single Co atom adsorbed on Ta(110) with 1/4 of the top-layer Ta atoms replaced by Co
functional: transition-state theory on r2SCAN+rVV10 with PBEsol's prefactor
remark: not checked against measurements; it's partly embedded in the top layer; functionals disagree on its spin; the slab's magnetism may be an artefact; the added element's arrangement is assumed
rate per path of hopping in the easiest direction (25 °C): 0.00019 s⁻¹
rate per path of hopping in the easiest direction (100 °C): 0.38 s⁻¹
rate per path of hopping in the easiest direction (250 °C): 2300 s⁻¹
rate per path of hopping in the easiest direction (400 °C): 280000 s⁻¹

a single Mn adatom on monolayer WS2 under 3% of biaxial tension
functional: transition-state theory on rev-vdW-DF2 with r2SCAN+rVV10's prefactor
remark: the same calculation in r2SCAN+rVV10 missed its lab check on barriers; a closer site of lower spin may have been missed; functionals disagree on its spin
rate per path of hopping in the easiest direction (25 °C): 5.3e+08 s⁻¹
rate per path of hopping in the easiest direction (100 °C): 3e+09 s⁻¹
rate per path of hopping in the easiest direction (250 °C): 2.2e+10 s⁻¹
rate per path of hopping in the easiest direction (400 °C): 6.5e+10 s⁻¹

single silver adatom on copper (111) subjected to 3% in-plane biaxial compression
functional: transition-state theory on PBEsol with r2SCAN+rVV10's prefactor
remark: not checked against measurements; only a scale, as the barrier is under 3 kT
rate per path of hopping in the easiest direction (25 °C): 3.6e+11 s⁻¹
rate per path of hopping in the easiest direction (100 °C): 4.6e+11 s⁻¹
rate per path of hopping in the easiest direction (250 °C): 6e+11 s⁻¹
rate per path of hopping in the easiest direction (400 °C): 6.9e+11 s⁻¹

single tungsten adatom on platinum (111) subjected to 3% in-plane biaxial compression
functional: transition-state theory on PBEsol
remark: not checked against measurements; the prefactor is assumed, and may be tenfold off
rate per path of hopping in the easiest direction (25 °C): 1.7e+10 s⁻¹
rate per path of hopping in the easiest direction (100 °C): 6.9e+10 s⁻¹
rate per path of hopping in the easiest direction (250 °C): 3.7e+11 s⁻¹